compound & space group & case & method & calculated band gap [eV] & measured \\
\hline
AlB2N3 & - & sheet & hybrid DFT (HSE06) & 4.80 & - \\
CuAu-ordered In$_{0.5}$Ga$_{0.5}$P & No. 115 & - & DFT-PBEsol & 0.89 & In0.5Ga0.5P (alloy, F-43m): band gap 1.9 eV (298 K, direct, random alloy (disordered Ga/In)) \\
Hf$_{2}$CO & No. 166 & (10$\bar{1}$0) face, 4.7 Å thick film & DFT-PBE & 0.00 & - \\
β-Si$_{3}$N$_{4}$ & - & (0001) face, 7.3 Å thick film & PBE+D3(BJ) & 1.88 & bulk Si3N4 (amorphous): band gap 5.0 eV (stoichiometric) \\
ordered Ta$_{0.25}$Nb$_{0.75}$NO & No. 1 & - & HSE06@PBE & 3.09 & - \\
TiZrNTe$_{2}$ & No. 160 & nanosheet, thickness of 2 layers & DFT (r2SCAN) & 0.00 & - \\
BaSrCeSnO$_{6}$ & No. 47 & - & HSEsol & 4.40 & - \\
CuPt-ordered Ga2PAs & R3m & (11-20) surface, 4.0 Å film & DFT-PBE & 0.70 & bulk GaP0.5As0.5 (alloy, F-43m): band gap 2.05 eV \\